Simulation summary

Mg3Zn3S2Te3Se (space group No. 8) | PET-MAD-S 1.6 (machine-learned potential) | formation energy -1.00 eV/atom
Ag2SnSTe2 (space group Cmc21) | TPSS (remark: doubtful: the gap is so narrow that the bands may be crossed or inverted) | calculated band-gap energy 0.04 eV
Zr-Ga compound ZrGa2 (space group No. 63) | DFT-r2SCAN | frequency of the lowest Γ-point optical mode (negative values denote imaginary frequencies) 71.80 1/cm
cadmium mercury selenide Cd3Hg2Se5 (space group No. 160), +0.5% (10-10) biaxial strain | Stillinger-Weber (force field) | elastic strain energy 0.417 meV per atom | mean in-plane stress σ_∥ (positive = tensile) 0.474 GPa
Rb2Li2GeO4 (space group No. 12) | DFT-PBEsol | atomic volume 12.3 A^3/atom
rubidium thallium indium chloride RbTlIn2Cl4 (space group No. 10), +2.4% (010) biaxial strain | SCAN | calculated smallest direct gap 2.498 eV
Ti2CSi (space group Imm2) | r²SCAN+rVV10+SOC | calculated band-gap energy 0.00 eV
AuSiAs (space group R3m) | DFT-r2SCAN | static dielectric constant ε_0 11.8